First-principles data

Calculations on Mg<sub>4</sub>SiGe<sub>3</sub>N<sub>8</sub> (P1) with r2SCAN yield an average distance between Ge and its 4 nearest neighbours of 1.861 Å.
With r2SCAN, we obtain for Ag<sub>4</sub>SiGeTe<sub>6</sub> (Cm) an average distance between Ge and its 4 nearest neighbours of 2.677 Å and an average distance between Si and its 4 nearest neighbours of 2.570 Å.
With r2SCAN, we obtain for GeSi<sub>4</sub> (C2/m) an average distance between Ge and its 4 nearest neighbours of 2.398 Å.
With HSE06, we obtain for Zn<sub>8</sub>SnGe<sub>3</sub>O<sub>16</sub> (Cm) an average distance between Ge and its 4 nearest neighbours of 1.774 Å and an average distance between Sn and its 4 nearest neighbours of 1.950 Å.